Simulation summary

Formula & System & Method & Remark & Activation barrier for ferroelectric switching [meV per formula unit] & Energy of the switched state referenced to the as-built state, dopants staying on the same sites [meV per formula unit] & c-axis spontaneous polarization, half the polarization change on switching [μC/cm²] \\
\hline
Ge-doped polar orthorhombic (Pca2_1) ZrO$_2$ with Ge on 3.12% of the cation sites and uncompensated vacancies on 3.12% of the O sites & 0 GPa, one Zr$_{31}$GeO$_{62}$ quasirandom supercell, spatially uniform +P to −P switching, tetragonal pathway & LDA & not checked against measurements & 30.4 & 23.5 & 50.6 \\